vapor-phase conversion of BCl3 and AlI3 into BCl2I and AlClI2 by exchange of ligands; ωB97M-V//ωB97X-D3(BJ) (remark: not checked against measurements); relative enthalpy ΔH of the singlet TS in step 1 of 2 at 298 K (separated reactants as zero): -14.2 kJ mol⁻¹
vapor-phase conversion of BF3 and BCl3 into BClF2 and BCl2F by exchange of ligands; r2SCAN-D4//ωB97X-D3(BJ) (remark: not checked against measurements); relative enthalpy ΔH of the singlet TS in step 2 of 2 at 298 K (separated reactants as zero): 52.7 kJ mol⁻¹
vapor-phase conversion of MoOF4 and AlH3 into MoH(O)F3 and AlH2F by exchange of ligands; CCSD(T)//ωB97X-D3(BJ) (remark: not checked against measurements; its basis overbinds saddles with such heavy atoms, so the barrier is probably too low); relative enthalpy ΔH of the singlet TS in step 2 of 2 at 298 K (separated reactants as zero): -125.3 kJ mol⁻¹
gas-phase oxidative addition Rh(EtCp) + SiH4 → RhH(EtCp)(SiH3); PW6B95-D3(BJ)//ωB97X-D3(BJ) (remark: the same calculation in ωB97M-V missed its lab check on activation energies); enthalpy of the transition state at 298 K relative to the separated reactants for step 2 of 2 on the triplet pathway: -60.6 kJ mol⁻¹
the gas-phase insertion MoH2Cp2 + SiCl2 → MoH(SiHCl2)Cp2; ωB97M-V//ωB97X-D3(BJ) (remark: this method missed its lab check on activation energies; part of the path wasn't followed, so the barrier may be higher); enthalpy barrier at 298 K for the singlet channel relative to the free reactants: 19.5 kJ mol⁻¹
gas-phase oxidative addition Cu(hfac) + Si2H6 → Cu(SiH3)2(hfac), hfac: hexafluoroacetylacetonate; PW6B95-D3(BJ)//ωB97X-D3(BJ) (remark: the same calculation in ωB97M-V missed its lab check on activation energies); relative enthalpy ΔH of the singlet TS in step 2 of 2 at 298 K (separated reactants as zero): -86.5 kJ mol⁻¹
formation of Mo(BCl2O)ClF4 from MoOF4 and BCl3 via gas-phase addition; CCSD(T)//ωB97X-D3(BJ) (remark: not checked against measurements; its basis overbinds saddles with such heavy atoms, so the barrier is probably too low); relative enthalpy ΔH of the singlet TS in step 1 of 2 at 298 K (separated reactants as zero): 67.0 kJ mol⁻¹
gas-phase oxidative-addition pathway from Ru(CH2CHCH2)2 + SiH2Cl2 to RuH(CH2CHCH2)2(SiHCl2); PW6B95-D3(BJ)//ωB97X-D3(BJ) (remark: the same calculation in ωB97M-V missed its lab check on activation energies); relative enthalpy ΔH of the singlet TS in step 2 of 2 at 298 K (separated reactants as zero): -144.4 kJ mol⁻¹
gas-phase reaction TiI4 + N2H4 → Ti(NH2NH)I3 + HI; CCSD(T)//ωB97X-D3(BJ) (remark: the same calculation in ωB97M-V missed its lab check on activation energies; its basis overbinds saddles with such heavy atoms, so the barrier is probably too low); relative enthalpy ΔH of the singlet TS in step 2 of 2 at 298 K (separated reactants as zero): -15.7 kJ mol⁻¹
the gas-phase protolysis PtCl2(CO)2 + CH3CH(CH3)OH → Pt(CH3CH(CH3)O)Cl(CO)2 + HCl; PW6B95-D3(BJ)//ωB97X-D3(BJ) (remark: the same calculation in ωB97M-V missed its lab check on activation energies); relative enthalpy ΔH of the singlet TS in step 1 of 2 at 298 K (separated reactants as zero): 88.1 kJ mol⁻¹
gas-phase oxidative addition Ru(cod)(CO)2 + H2 → RuH2(cod)(CO)2, cod: 1,5-cyclooctadiene; r2SCAN-D4//ωB97X-D3(BJ) (remark: the same calculation in ωB97M-V missed its lab check on activation energies); relative enthalpy ΔH of the singlet TS in step 2 of 2 at 298 K (separated reactants as zero): -49.5 kJ mol⁻¹
gas-phase reaction Al(CH3CH(CH3)O)(CH3)2 + SiH(OSiH3)3 → Al(Si(OSiH3)3)(CH3)2 + CH3CH(CH3)OH, second reactant: a molecular model of a hydride; surface modeled: silica; ωB97M-V//ωB97X-D3(BJ) (remark: not checked against measurements; another of the model's groups binds in the highest saddle, which may lie too low); relative enthalpy ΔH of the singlet TS in step 1 of 2 at 298 K (separated reactants as zero): 67.9 kJ mol⁻¹
gas-phase silylation Ir(acac)(cod) + SiH4 → Ir(SiH3)(cod) + Hacac, Hacac: acetylacetone (enol), acac: acetylacetonate, cod: 1,5-cyclooctadiene; ωB97M-V//ωB97X-D3(BJ) (remark: not checked against measurements); relative enthalpy ΔH of the singlet TS in step 2 of 2 at 298 K (separated reactants as zero): 77.7 kJ mol⁻¹
vapor-phase conversion of TaI5 and AlH3 into TaHI4 and AlH2I by exchange of ligands; PW6B95-D3(BJ)//ωB97X-D3(BJ) (remark: not checked against measurements); relative enthalpy ΔH of the singlet TS in step 2 of 2 at 298 K (separated reactants as zero): -113.8 kJ mol⁻¹
the gas-phase oxidative addition RhCp + CH4 → RhH(CH3)Cp; PBE0-D3(BJ)//ωB97X-D3(BJ) (remark: the same calculation in ωB97M-V missed its lab check on activation energies; DFT didn't confirm the whole path; part of the path wasn't followed, so the barrier may be higher); enthalpy of the transition state at 298 K relative to the separated reactants for step 2 of 2 on the triplet pathway: 15.8 kJ mol⁻¹
gas-phase ligand exchange between WF6 and Al(N(CH3)2)3 to form W(N(CH3)2)F5 and Al(N(CH3)2)2F; PW6B95-D3(BJ)//ωB97X-D3(BJ) (remark: not checked against measurements); relative enthalpy ΔH of the singlet TS in step 2 of 2 at 298 K (separated reactants as zero): -104.9 kJ mol⁻¹
the gas-phase ligand exchange Nb(CH3O)5 + SiH2Cl2 → Nb(CH3O)4Cl + SiH2ClOCH3; r2SCAN-D4//ωB97X-D3(BJ) (remark: not checked against measurements; a lower saddle may exist); relative enthalpy ΔH of the singlet TS in step 1 of 2 at 298 K (separated reactants as zero): -14.7 kJ mol⁻¹
vapor-phase conversion of MoO2Cl2 and AlH3 into MoH(O)2Cl and AlH2Cl by exchange of ligands; PBE0-D3(BJ)//ωB97X-D3(BJ) (remark: not checked against measurements); relative enthalpy ΔH of the singlet TS in step 2 of 2 at 298 K (separated reactants as zero): -58.8 kJ mol⁻¹
gas-phase protolysis Pt(MeCp)(CH3)3 + HI → Pt(MeCp)(CH3)2I + CH4; PW6B95-D3(BJ)//ωB97X-D3(BJ) (remark: the same calculation in ωB97M-V missed its lab check on activation energies); relative enthalpy ΔH of the singlet TS in step 1 of 2 at 298 K (separated reactants as zero): 75.9 kJ mol⁻¹
gas-phase silylation Rh(hfac)(CO)2 + Si2H6 → Rh(SiH3)(CO)2 + SiH3OC(CF3)(CHC(CF3)(O)), hfac: hexafluoroacetylacetonate; r2SCAN-D4//ωB97X-D3(BJ) (remark: not checked against measurements); relative enthalpy ΔH of the singlet TS in step 1 of 2 at 298 K (separated reactants as zero): 61.6 kJ mol⁻¹
the gas-phase silylation PtCl2(CO)2 + Si2H6 → Pt(SiH3)Cl(CO)2 + SiH3Cl; PBE0-D3(BJ)//ωB97X-D3(BJ) (remark: not checked against measurements; a far lower saddle may exist); relative enthalpy ΔH of the singlet TS in step 2 of 2 at 298 K (separated reactants as zero): 17.2 kJ mol⁻¹
insertion channel of the gas-phase SiH2 + RhH(CO)4 reaction leading to Rh(SiH3)(CO)4; CCSD(T)//ωB97X-D3(BJ) (remark: the same calculation in ωB97M-V missed its lab check on activation energies; a lower saddle may exist; its basis overbinds saddles with such heavy atoms, so the barrier is probably too low); relative enthalpy ΔH of the singlet TS in step 2 of 2 at 298 K (separated reactants as zero): -59.4 kJ mol⁻¹
silyl-transfer reaction PtCl2(CO)2 + SiH4 → Pt(SiH3)Cl(CO)2 + HCl in the gas phase; PW6B95-D3(BJ)//ωB97X-D3(BJ) (remark: not checked against measurements); relative enthalpy ΔH of the singlet TS in step 2 of 2 at 298 K (separated reactants as zero): 95.7 kJ mol⁻¹
the gas-phase reaction HN(CH3)2 + Si(OCH3)(OSiH3)3 → CH3OH + Si(OSiH3)3(N(CH3)2), second reactant: a molecular model of a methoxy group; surface modeled: silica; r2SCAN-D4//ωB97X-D3(BJ) (remark: not checked against measurements); relative enthalpy ΔH of the singlet TS in step 2 of 2 at 298 K (separated reactants as zero): 56.7 kJ mol⁻¹
the gas-phase reaction Al(CH3CH(CH3)O)(CH3)2 + Si(NH2)4 → Al(CH3)2(NH2) + Si(NH2)3(OCH(CH3)2), second reactant: a molecular model of an amino group; surface modeled: silicon nitride; PBE0-D3(BJ)//ωB97X-D3(BJ) (remark: not checked against measurements); relative enthalpy ΔH of the singlet TS in step 1 of 2 at 298 K (separated reactants as zero): -61.7 kJ mol⁻¹
the gas-phase protolysis Pt(MeCp)(CH3)3 + HCOOH → Pt(HCOO)(MeCp)(CH3)2 + CH4; r2SCAN-D4//ωB97X-D3(BJ) (remark: the same calculation in ωB97M-V missed its lab check on activation energies); relative enthalpy ΔH of the singlet TS in step 1 of 2 at 298 K (separated reactants as zero): 125.8 kJ mol⁻¹
vapor-phase conversion of TaBr5 and AlH3 into TaHBr4 and AlH2Br by exchange of ligands; ωB97M-V//ωB97X-D3(BJ) (remark: not checked against measurements); relative enthalpy ΔH of the singlet TS in step 2 of 2 at 298 K (separated reactants as zero): -100.7 kJ mol⁻¹
homogeneous gas-phase conversion of Ir(acac)(CO)2 and SiH2Cl2 into IrCl(CO)2 and SiH2ClOC(CH3)(CHC(CH3)(O)) by exchange of ligands, acac: acetylacetonate; PBE0-D3(BJ)//ωB97X-D3(BJ) (remark: not checked against measurements); relative enthalpy ΔH of the singlet TS in step 2 of 2 at 298 K (separated reactants as zero): 84.4 kJ mol⁻¹
gas-phase reaction MoO2Br2 + SiH3OSiOSiH3 → MoO2(SiBr(OSiH3)2)Br, second reactant: a molecular model of a twofold Si, which is a silylene; surface modeled: silica; PW6B95-D3(BJ)//ωB97X-D3(BJ) (remark: not checked against measurements); relative enthalpy ΔH of the singlet TS in step 2 of 2 at 298 K (separated reactants as zero): -119.7 kJ mol⁻¹
gas-phase ligand exchange MoO2Cl2 + Al(N(CH3)2)3 → MoO2(N(CH3)2)Cl + Al(N(CH3)2)2Cl; r2SCAN-D4//ωB97X-D3(BJ) (remark: not checked against measurements); relative enthalpy ΔH of the singlet TS in step 1 of 2 at 298 K (separated reactants as zero): -54.4 kJ mol⁻¹
formation of Mo(HCOO)(OH)F2 from MoO2F2 and HCHO via gas-phase addition; PW6B95-D3(BJ)//ωB97X-D3(BJ) (remark: not checked against measurements); enthalpy of the transition state at 298 K relative to the separated reactants for step 2 of 2 on the triplet pathway: 241.6 kJ mol⁻¹
the gas-phase silylation Rh(EtCp)(chd) + SiH4 → Rh(SiH3)(chd) + EtCpH, EtCpH: 1-ethylcyclopentadiene, chd: 1,3-cyclohexadiene; PBE0-D3(BJ)//ωB97X-D3(BJ) (remark: not checked against measurements; part of the path wasn't followed, so the barrier may be higher); relative enthalpy ΔH of the singlet TS in step 2 of 2 at 298 K (separated reactants as zero): 61.7 kJ mol⁻¹